Calculated properties

DD-PBE0 on HSE06 geometries predicts that a Ca-for-In substitution in cubic In2O3 (charge 0, spin 1/2, on the In site with 6 O at a mean 2.18 Å, about C1 symmetry, nucleus: In with 6 O at 2.12 to 2.24 Å, 2.23 Å from the atom with the most spin) (remark: a lower, rearranged state exists) has a ¹¹⁵In nuclear quadrupole coupling constant of 183 MHz and a net unpaired spin inside the atomic Voronoi polyhedron of -0.007 electrons.